Simulation summary

1. ErCu2Si2 (I4/mmm): DFT-r2SCAN interband ε2 (0.5 eV) 27, interband ε2 (0.75 eV) 24, interband ε2 (1 eV) 19, interband ε2 (1.25 eV) 16, interband ε2 (1.5 eV) 21, interband ε2 (2 eV) 19
2. La2Co2O3Se2 (I4/mmm): DFT-r2SCAN shear modulus 44.7 GPa, Young's modulus 115 GPa, Poisson ratio 0.29, density 6.53 g/cm³, hydrostatic bulk modulus 81.9 GPa, universal anisotropy index 0.63